Computed values

Task: estimate the r²SCAN result for an In atom (with a share of the trapped electrons; neighbours O at 2.12, 2.13, 2.25, 2.28 and 2.37 Å; nearest metal In at 2.80 Å; 2.38 Å from the defect) at an O vacancy holding one H (charge -1; as H on metal; the missing O was bonded to 2 In and 1 Zn; nearest metals In at 1.4 Å, In at 2.4 Å, Zn at 2.6 Å, Ga at 3.1 Å and In at 3.7 Å) in low-density a-InGaZnO₄ model with ρ = 4.75 g·cm⁻³ (remark: such values missed their lab check, which had only other elements; a learned potential made the glass; metals trap two of the electrons, and in HSE06 such forms are almost never as stable as charge +1).
Answer: ¹¹⁵In nuclear quadrupole coupling constant (C_Q) 213 MHz and η (EFG) 0.59

Task: estimate the RPBE result for Fe replacing Co in fluorite-type cobalt disilicide (Fm3̄m) (remark: not checked against measurements).
Answer: relaxation volume ΔV_rel 0.7 Å³, strain derivative of the formation energy under tensile biaxial strain in the (001) plane -5 meV/% and dE_f/dε (uniaxial stress ∥ [100], tensile ε > 0) -2 meV/%

Task: estimate the r2SCAN+rVV10 result for the band of the rock of SiH2 bonded to Cl and Ge (one mode per cell) at the reacting site after the step SiH2Cl2(g) → SiH2Cl* + Cl* (at neighbouring atoms of two dimers in one row (bare Ge and bare Ge)) on Si(001)-(2×1) surface terminated with hydrogen except at the reaction site (slab model with a cell area of 2.4 nm²) (remark: not checked against measurements; this method's intensities are noisy on Si and Ge, and weak ones by twofold or more; the product may have lower forms).
Answer: surface-normal component of the infrared intensity per cell 1.1 km/mol

Task: estimate the PBEsol ΔSCF on r2SCAN+rVV10 geometries result for a surface O atom (bonded to 2 Hf, and to Si of the adsorbate; 0.1 Å above the adsorbate-free surface's top heavy atom) beside reacted SiMe3(NHSiMe3) (split into C3H9Si (on O) and C3H10NSi (on Hf)) on clean (1̄11) face of HfO₂ in the monoclinic phase (surface concentration Γ = 0.76 nm⁻²) (remark: its lab check passed, but had no case like this; other products may be lower).
Answer: O 1s BE (vs. E_vac of the adsorbate-free surface, one-point calibration to experiment) 536.33 eV and oxygen 1s core-electron binding energy shift (ΔCEBE) from the same level in the substrate 0.68 eV

Task: estimate the DD-PBE0 on HSE06 geometries result for a Zn vacancy defect next to Cu replacing Zn in zinc monoxide (+1 charge state, S = 2, near-C1 symmetry) (remark: the ground state is unsure; sensitive to the k-mesh).
Answer: sum of Cu atomic spin populations 0.98 electrons, sum of O atomic spin populations 2.95 electrons and sum of Zn atomic spin populations 0.07 electrons

Q: What does rev-vdW-DF2 give for SiH3Br adsorbed on W(110) (remark: this method missed its lab check; some starts fell apart, so it may be short-lived)?
A: The adsorbate binding energy (negative = attractive) is -2.77 eV and the formation energy relative to SiH₄(g), HBr(g) and H₂(g) is -3.51 eV.

Task: estimate the r²SCAN result for Nb_Ta substitutional defect in amorphous Ta₂N (mean value over the sites sampled) (remark: a learned potential made the glass).
Answer: Bader charge of Nb 1.12 e, volume of the Bader basin of Nb 14.2 Å³, Nb magmom 0.0 Bohr magnetons and d_NN of Nb 2.10 Å

Q: What does rev-vdW-DF2 give for the reaction CH3C(CH)OH* → CH2C(CH)OH* + H* on Pt(111) (remark: this method missed its lab check)?
A: The activation energy (E_a) relative to the adsorbed reactant state is 0.89 eV.

Task: estimate the harmonic transition-state theory on rev-vdW-DF2 result for the loss of one H atom from adsorbed CH₃CHCH₂ to the Cu(111) surface, leaving CH₃CHCH* and H* (remark: this method missed its lab check on barriers).
Answer: log10 of the forward rate constant in s⁻¹ at 200 °C 0.5, log10 of the forward rate constant in s⁻¹ at 300 °C 2.7, log10 of the forward rate constant in s⁻¹ at 400 °C 4.2, log10 of the backward rate constant in site⁻¹ s⁻¹ at 300 °C and unit coverages 7.0 and common logarithm of the reaction probability per molecule striking the surface from the gas at 300 °C -10.2

Q: What does LAK on r2SCAN geometries give for an O atom (bonded to 3 In and 1 Zn; 3.91 Å from the defect) at an O vacancy (charge 0; the missing O was bonded to 3 In; nearest metals In at 2.0 Å, In at 2.1 Å, In at 2.3 Å, In at 2.9 Å and Zn at 3.2 Å) in amorphous multicomponent oxide with In, Ga and Zn cations in a mole ratio of 10:1:1 (remark: such values missed their lab check; a learned potential made the glass; it may ionize in a larger cell)?
A: The C_Q (e²qQ/h) of ¹⁷O is 1.99 MHz.

Task: estimate the harmonic transition-state theory on optB88-vdW//rev-vdW-DF2 result for cleavage of acac* into CH₃CCHC(CH₃)O* and O* on Al/Ir-terminated IrAl(110) (acac: acetylacetonate) (remark: the same calculation in rev-vdW-DF2 missed its lab check on barriers).
Answer: log10 of the forward rate constant in s⁻¹ at 200 °C 10.5, log10 of the forward rate constant in s⁻¹ at 300 °C 10.9, log10 of the forward rate constant in s⁻¹ at 400 °C 11.2 and log10 of the backward rate constant in site⁻¹ s⁻¹ at 300 °C and unit coverages 7.1

Q: What does detailed balance with unit sticking on optB88-vdW//rev-vdW-DF2 give for NHNH on Ru(0001) (remark: the same calculation in rev-vdW-DF2 missed its lab check on binding energies)?
A: The lg(k_des/s⁻¹) at T = 200 °C is -8.4, the lg(k_des/s⁻¹) at T = 300 °C is -4.0 and the lg(k_des/s⁻¹) at T = 400 °C is -0.8.

Q: What does transition-state theory on r2SCAN+rVV10 give for the reaction N-H* + MoOF4 → N-MoOF3* + HF at a full inhibitor layer of acetic acid (bound by AcOH + NH2* → C2H3O2* + NH3; 4.3 per nm²) on amorphous Si3N4 with 4.3 NH2 and 4.3 NH per nm² (1.16 nm² cell, gas at 10 Pa) (remark: not checked against measurements; a structure isn't fully relaxed; from a constrained structure, not a true saddle; its edge-sharing tetrahedra may be unusually reactive; one patch of a glass that a learned potential made; the slab has a lower form; with estimated vibrations)?
A: The log10 of the net rate per site in s⁻¹ at 250 °C, for this reaction in the absence of competing ones is 0.2, the log10 of the net rate per site in s⁻¹ at 400 °C, for this reaction in the absence of competing ones is 0.5 and the log10 of the net rate per site in s⁻¹ at 550 °C, for this reaction in the absence of competing ones is 0.7.

Q: What does r2SCAN-D4/SMD//B3LYP-D4 give for the rupture of the Ti–O linkage of Ti(OH)₃–OSi(OH)₃ (a molecular model of titanium silicate) on reaction with H₃PO₄ in water (3 added explicit waters, c(etchant) = 1 mol/L, via initial addition of the new group to the metal) (remark: this method missed its lab check; includes the metal's uptake of water; the metal may hold too few waters; forms with a further bridge, which can be much lower, were left out)?
A: The ΔG_PC relative to isolated reactants (T = 25 °C) is -9.5 kJ mol⁻¹.

Task: estimate the transition-state theory on HSE06-D3(BJ)//r2SCAN+rVV10 result for tetrakis(dimethylamido)hafnium adsorbed on a full inhibitor layer of 2,2,6,6-tetramethyl-3,5-heptanedione (enol) (bound by Hthd + OH* → C11H19O2* + H2O; 1.4 per nm²), less one molecule per cell, on amorphous SiO2 with 4.1 OH per nm² (1.45 nm² cell, gas at 10 Pa) (remark: not checked against measurements; one patch of a glass that a learned potential made; the slab has a lower form; with estimated vibrations).
Answer: log10 θ_mol,eq (fractional, non-reactive) at 250 °C -8.1

Q: What does r2SCAN+rVV10 give for a C atom (bonded to 2 H, C and Zn) of intact adsorbed ZnEt2 on clean Mo(110) (surface concentration Γ = 0.89 nm⁻²) (remark: at best metastable, as a reacted form is lower)?
A: The shortest C–H bond length is 1.09 Å, the largest bonded C–H distance is 1.10 Å, the bonded C–C distance is 1.53 Å, the bond distance R(C–Zn) is 1.98 Å and the perpendicular height above the outermost heavy atom of the adsorbate-free substrate is 3.5 Å.

Q: What does LAK on r2SCAN geometries give for an O atom (neighbours In at 2.06 Å (which has 5 O), In at 2.07 Å (5 O), In at 2.14 Å (5 O); 1.8 Å from the defect) at an O vacancy holding one H (charge 0; as H on metal; the missing O was bonded to 4 In; nearest metals In at 1.9 Å, In at 2.0 Å, In at 2.4 Å, In at 3.8 Å and In at 3.8 Å) in amorphous indium-gallium oxide (3:1 In:Ga) (remark: not checked against measurements; a learned potential made the glass; it may ionize in a larger cell; this form is never the stable one in HSE06)?
A: The isotropic hyperfine interaction constant of the ¹⁷O nucleus is -52.4 MHz, the principal ¹⁷O HFCC (smallest in magnitude) is -45.8 MHz, the intermediate-magnitude principal value of the ¹⁷O hyperfine tensor is -46.3 MHz and the principal ¹⁷O hyperfine coupling constant of largest magnitude is -65.0 MHz.

Task: estimate the r2SCAN+rVV10 result for tetragonal (P4mm) PbTiO₃(001) sandwiched between short-circuited V(001) electrodes (16 cation planes thick, ending in TiO2 below and PbO above, bcc V strained to fit the film, abrupt single-domain model, polarized toward the top interface, planes counted from the interface that the polarization points away from) (remark: not checked against measurements; the electrode is strained by up to 7.9%).
Answer: DOS at the Fermi level in cation layer 13 0.030 per eV per cation, DOS at the Fermi level in cation layer 14 0.014 per eV per cation, DOS at the Fermi level in cation layer 15 0.63 per eV per cation and DOS at the Fermi level in cation layer 16 0.16 per eV per cation

Task: estimate the rev-vdW-DF2 result for the band of the rock of CH3 bonded to Si (the 3rd highest in wavenumber of 3 such; one mode per cell) at the reacting site after the step O-H* + SiMe3Cl → O-SiMe3* + HCl on hydroxylated α-Al₂O₃(0001) surface with 15.3 bridging OH groups per nm² (slab model with a cell area of 1.4 nm²) (remark: such values missed their lab check in r2SCAN+rVV10; the product may have lower forms).
Answer: vibrational frequency in the harmonic approximation 658 1/cm

Q: What does r2SCAN+rVV10 give for the Mo/o-Hf₀.₅Zr₀.₅O₂/Mo stack in short circuit ((001)-oriented Pca2_1 film, (110)-oriented metal) (8 cation planes thick, ordered alloy, bcc Mo strained to fit the film, abrupt single-domain model, polarization counted from cubic fluorite, polarized from bottom to top, with one O vacancy between cation planes 6 and 7 from the bottom, on a site that is threefold in the bulk, one per 79 Å², neutral cell, planes counted from the interface that the polarization points away from) (remark: not checked against measurements)?
A: The DOS at the Fermi level in cation layer 7 is 0.057 per eV per cation and the DOS at the Fermi level in cation layer 8 is 0.16 per eV per cation.

Task: estimate the r2SCAN-D4//ωB97X-D3(BJ) result for the gas-phase ion-pair formation e⁻ + Co(CO)2(NO)(NCMe) → Co(CO)2(NO)⁻ + MeCN⁺ + e⁻ (NCMe: acetonitrile) (remark: not checked against measurements).
Answer: reaction threshold energy from thermochemistry at 0 K 10.80 eV

Q: What does transition-state theory on optB88-vdW//r2SCAN+rVV10 give for the reaction O-H* + Si(nPr)(OMe)3 → O-Si(nPr)(OMe)2* + MeOH (Si(nPr)(OMe)3 = trimethoxy(propyl)silane) on amorphous TiO₂ film surface with an areal OH density of 4.1/nm² (surface cell area 1.46 nm², p = 10 Pa) (remark: r2SCAN+rVV10 missed its lab check on sticking probabilities; one patch of a glass that a learned potential made; the saddle covers only part of the step; the saddle may be that of another motion; with estimated vibrations)?
A: The Arrhenius activation energy of the surface reaction starting from the adsorbed state at 250 °C is 0.59 eV, the log10 of the surface reaction rate constant relative to the adsorbed state, k in s⁻¹, T = 250 °C is 5.0, the decadic logarithm of the reverse reaction rate constant, k in s⁻¹, at 250 °C is 12.4 and the lg of the reactive collision probability at the surface at 250 °C is -2.1.

Task: estimate the rev-vdW-DF2 result for gaseous GaC4H13N2, the monomer of Ga2(C2H7N2)2(Me)4 (C2H7N2 has SMILES CN(C)[NH-]) (from the crystal with space group P-1, 1 formula unit per primitive cell).
Answer: total dipole moment μ_tot 0.48 D and lowest vibrational frequency in the harmonic approximation 30 1/cm

Q: What does optB86b-vdW on r2SCAN geometries give for Na replacing Al in tetragonal copper dialuminide (I4/mcm) (chemical potentials bounded by the elemental phases or spontaneous vacancy formation, competing compounds not considered) (remark: not checked against measurements)?
A: The heat of solution of bulk sodium at the Cu-rich limit is 0.78 eV and the heat of solution of bulk sodium at the Al-rich limit is 1.02 eV.

Q: What does rev-vdW-DF2 give for an ordered monolayer of the amine C10H6F17N (R-NH2 → RNH2*, R = 1H,1H,2H,2H-perfluorodecyl) on bare Cu2O(111) (1.61 molecules per nm², 1 per cell) (remark: this kind of calculation missed its lab check; such changes were mostly too negative; a non-stoichiometric surface may be more stable; includes a rearrangement of the surface; the reference surface relaxed to a lower form)?
A: The coating-induced vacuum level shift without band bending is -0.96 eV.

Task: estimate the r2SCAN+rVV10 result for a lone Mo adatom on two epitaxial Cu monolayers strained to the in-plane lattice of the underlying Ir(111) (remark: this method missed its lab check on metal adatoms; functionals disagree on its spin; the added element's arrangement is assumed; one such structure, met by chance).
Answer: adsorption energy vs. the gas-phase atom in the incorporated or restructured geometry -3.463 eV

Task: estimate the RPBE at r2SCAN's lattice result for interstitial H next to Cl replacing O in baddeleyite (zirconium(IV) oxide) (charge 0, at a 3-fold site of O, C1 symmetry, local vibrational mode: the highest of 3).
Answer: harmonic vibrational frequency (72-site supercell, single k-point) 1500 1/cm

Task: estimate the LAK on r2SCAN+rVV10 geometries result for As-substituted 2H-WSe₂ (P63/mmc, 1% of Se replaced, N_As = 3.2×10²⁰ cm⁻³) (bulk layered structure, periodically repeated neutral impurities, r2SCAN+rVV10 lattice of the pure host, spin-orbit coupling not included) (remark: not checked against measurements).
Answer: doping-induced valence band edge shift (aligned at the host cores) 0.047 eV, unfolded weight at the valence band edge E_v 97 %, VBM weight on As 1.5 %, change in CBM energy due to doping, with the host atom cores as reference 0.016 eV, conduction-band-edge spectral weight after doping 99 % and percentage contribution of arsenic to the conduction band minimum (CBM) 0.1 %

Q: What does TASK give for Sn on Ga's site with added H near the interface of amorphous Al2O3 on amorphous InGa3Zn2O8 (0.7 Å into the amorphous InGa3Zn2O8 from interface 1) (remark: one site in one model; a metastable level in HSE06; the same calculation in HSE06 missed its lab check)?
A: The Fermi level above the amorphous InGa₃Zn₂O₈ VBM at which charge states +1 and 0 have equal formation energy is 1.11 eV.

Task: estimate the HSE06 on r2SCAN geometries result for an O atom (bonded to 1 Ga and 2 Zn; 2.70 Å from the defect) at an O vacancy (charge 0; the missing O was bonded to 1 In and 3 Zn; nearest metals In at 1.2 Å, Zn at 2.0 Å, Zn at 2.4 Å, Zn at 2.8 Å and Zn at 3.3 Å) in amorphous In-Ga-Zn oxide (In:Ga:Zn = 3:1:1) (remark: such values missed their lab check; a learned potential made the glass).
Answer: C_Q (e²qQ/h) of ¹⁷O -4.31 MHz

Task: estimate the HSE06 result for a Ga atom (bonded to 3 N at 1.93 to 1.94 Å; 2.0 Å from the defect's centre; 5.9 Å into the GaN from the interface at the Ga face (0001) of GaN) at an N vacancy (charge +1; 5.9 Å into the GaN from the interface at the N face (000-1) of GaN) in a stack of SiO₂/GaN (polar faces) (remark: one small model of the interface).
Answer: ground-state IAO charge of Ga 0.69 e

Task: estimate the r2SCAN+rVV10 result for single Cd atom on a freestanding h-BN sheet, one layer thick, with a divacancy (adsorption minimum, periodically repeated 70-atom sheet).
Answer: top filled electronic level, measured from the vacuum level on the side where the atom sits -5.75 eV and E_LUMO − E_vac (atom side) -2.35 eV